Simulation summary

CuGeF6 [P-1], -1% equibiaxial strain in (001) by r²SCAN+rVV10 -> largest atomic spin magnetic moment 0.822 μ_B
ScZrAuZn [P4mm] by MACE-MPA-0 (machine-learned potential) -> formation energy from the elements -0.5 eV per atom
Ti2Te [P6_3/mmc], constrained to the Pt2Te lattice by GGA-PBEsol -> net spin moment 0.5 μB/atom
NaLa2CsTe4 [P2/m] by AM05 (remark: without LO-TO splitting) -> ω_max(Γ) 147 cm^-1
NiPtAg2O4 [P2/m], +1.5% uniaxial strain parallel to [010] by r2SCAN meta-GGA (remark: without LO-TO splitting) -> ω_max(Γ) 677 cm^-1
MgNbVO2F8 [Cm] by vdW-DF -> formation energy from the elements -3.3 eV per atom
Ba2ZnNAs [P2_1/m] by r2SCAN meta-GGA -> theoretical E_g 0.9 eV
BaSrCa2O2Te2 [P3m1] by r2SCAN meta-GGA -> minimum optical phonon frequency ω_min at the Γ point (imaginary modes negative) 47.78 cm^-1
ZnAlAsSe [R3m] by PET-OMAD-S (machine-learned potential) -> cell volume per atom 23 Å³/atom
ScHfO2 [P6_3/mmc] by HISS -> cell volume per atom 11 Å³/atom
TiW3Si8 [Pmmm] by HSE12s -> cell volume per atom 13 Å³/atom
SnS2 [R-3m], -1.6% equibiaxial strain in (0001) by PET-MAD-S 1.6+D3(BJ) (machine-learned potential) -> strain-induced change in total energy 6.280 meV per atom, ⟨σ_∥⟩ (tension positive) -2.802 GPa